Simulation summary

At the r2SCAN level, tetragonal Li₂O₂ [P4₂/mnm] shows a density of 1.98 g/cm³, an energy above competing phases of 46 meV/atom and a cohesive energy of 3.69 eV/atom. Measurements on Li2O2 (P63/mmc) find a density of 2.36 g/cm³ (given as specific gravity). According to r2SCAN, tetragonal Gd₂Pd₂Pb [P4/mbm] has a largest atomic moment of 7.07 μB, a magnetisation of 0.00 T, a size of the spin polarisation at Fermi level of 0.0 % and a lead of parallel spins over the best other order of -3 meV per magnetic atom.